{"compound": "Na2Zn(CO3)2", "space_group": "R-3", "method": "r2SCAN meta-GGA", "calculated density [g/cm³]": 3.37, "decomposition energy (negative if stable) [meV per atom]": 2, "cohesive energy (E_coh) [eV atom⁻¹]": 5.00}
{"compound": "trigonal CuN4NaTa2", "space_group": "P-3m1", "method": "r2SCAN meta-GGA", "remark": "without LO-TO splitting", "top zone-centre optical mode [cm⁻¹]": 768}